Calculated properties

Compound	Space group	Case	Functional	Remark	Result	expt.
Zr2CoCuGe2	Pmc2_1, #26	(010) facet	r²SCAN+rVV10	-	work function Φ 3.45 eV	-
TaNb4C4	I4/m, #87	F at an interstitial site (F_i)	DFT-PBEsol	with one C atom pushed out of its site	binding energy E_b of one inserted F atom 1.86 eV; relaxation volume of one F interstitial 6.8 Å3	-
Bi2In4Se9	P2_1/m, #11	-	r²SCAN+rVV10	-	net magnetization 0.00 μB/atom	-
Hf4C3O	Cmmm	-	r²SCAN+rVV10	-	compression modulus 246 GPa	-
Sr3Mg8Cr(PO4)8	P-1, #2	(102) facet	DFT-r2SCAN	-	VBM depth below vacuum 3.83 eV	-
NbRe	Cmmm	-	DFT-r2SCAN	-	mass density 14.37 g/cc; energy above the convex hull of competing phases 151 meV per atom; cohesive energy 7.10 eV atom⁻¹; electronic DOS g(E_F) 0.53 per eV per atom	Nb0.5Re0.5 (alloy, σ, P42/mnm): density = 14.4 g/cm³
Ba2Ca4Co6I3	P-6m2, #187	-	DFT-r2SCAN	-	mass density 4.98 g/cc; energy above the convex hull of competing phases 156 meV per atom; cohesive energy 3.44 eV atom⁻¹; electronic DOS g(E_F) 0.36 per eV per atom	-
PrAgAl2	R-3m, #166	-	DFT-r2SCAN	-	ΔH_f -0.45 eV atom⁻¹	-
LiGeON	Pca2_1, #29	(010) facet	band alignment in G0W0 (on r²SCAN's bands)	-	IP (G0W0) 7.54 eV; EA (G0W0) 1.65 eV; G₀W₀ band-edge margin for HER at pH 7 2.38 eV; E(O2/H2O) − E_VBM (G0W0, pH 7) 2.28 eV; min(HER margin, OER margin) at pH = 7 (G0W0, lowest-energy facet) 2.28 eV	-
Sb3AsTe6	Cm, #8	-	r²SCAN+rVV10	-	net magnetization 0.00 μB/atom	-
BaMg9Ag2	I4_1/amd, #141	-	DFT-HSE06	-	calculated bandgap 0.00 eV	-
MgNiIn4	Cmcm	(112) surface, no spin	DFT-r2SCAN	-	surface energy σ 0.62 J/m^2	-
WRu7	Fm-3m, #225	-	DFT-r2SCAN	-	net magnetization 0.00 μB/atom	-
Sc5GaTe4	Cmcm, #63	-	r²SCAN+rVV10	with most of the surface rearranged	weighted surface energy of the Wulff shape 0.87 J/m^2; Wulff area fraction of the main facet family 33 %; ECS flatness 1.013; elongation ratio of the Wulff shape 1.22; degree of sphericity of the equilibrium crystal habit 0.93; formation energy at a particle size of 5 nm -0.979 eV atom⁻¹	-
calcite-type InBO3	R-3c	-	r²SCAN+rVV10	-	conduction-band density of states effective mass 0.46 m_0; hole density-of-states effective mass 6.30 m_0; smallest vertical gap to the next band up among states near the conduction band edge 3.39 eV; lightest principal electron mass 0.39 m_0; m*_e along the heaviest axis 0.64 m_0; abs(E_c↑ − E_c↓) 0.00 eV	-
Be8Al8VSi7N24	P1	-	DFT-r2SCAN	-	volume 9.1 A^3/atom	-
Ba2Ir3O8	R-3m, #166	-	DFT-r2SCAN	-	mass density 8.19 g/cc; energy above the convex hull of competing phases 78 meV per atom; cohesive energy 5.25 eV atom⁻¹; electronic DOS g(E_F) 0.48 per eV per atom	-
Cu2MgSnS4	I-42m, #121	-	an optimally tuned hybrid (PBE-based, with a spin-orbit correction)	-	calculated lowest direct band gap minus fundamental band gap from the optimally tuned hybrid 0.00 eV	-
La2NiSb2	P63/mmc	-	DFT-PBEsol	-	mass density 7.13 g/cc; energy above the convex hull of competing phases 13 meV per atom; electronic DOS g(E_F) 0.22 per eV per atom	-
K2Cu2HfSe4	C2/m, #12	-	DFT-r2SCAN	-	volume 23.2 A^3/atom	-
LaTi2Ir2	I4/mmm, #139	(105) facet	DFT-r2SCAN	-	surface energy σ 1.72 J/m^2	-
LiZn7Ni8O16	R-3m, #166	-	r²SCAN+U	-	compression modulus 194 GPa	-
OsPdAl2	P4/mmm	(102) surface	DFT-r2SCAN	-	work function Φ 4.90 eV	-
ordered GaSb0.75As0.25	I-42m, #121	(101) facet	r²SCAN+rVV10	-	surface energy σ 0.84 J/m^2	-